PBEsol+D3(BJ) predicts that Ba2AgAu4Bi3 (space group P-4m2, no. 115) has an E_form of -0.48 eV/atom.
PET-OMat-S (machine-learned potential) predicts that Lu6TeS12 (space group R-3, no. 148) has an E_form of -1.53 eV/atom.
SOGGA predicts that GdAgO2 (space group R-3m, no. 166) has an E_form of -2.20 eV/atom.
rVV10 gives ScInCl4Br2 (space group C2, no. 5) an E_form of -1.72 eV/atom.
LDA gives I-Cu2WS4 an E_form of -0.57 eV/atom.
MS0 gives Pt2Cu3Ag3 (space group Fmmm, no. 69) an E_form of 0.03 eV/atom.
PET-OMat-S (machine-learned potential) gives Cs2MgPbTe4 (space group I-42m, no. 121) an E_form of -0.70 eV/atom.
r²SCAN gives BeMn2O3 (space group Imm2, no. 44) (remark: not the ground state) an E_form of -2.09 eV/atom.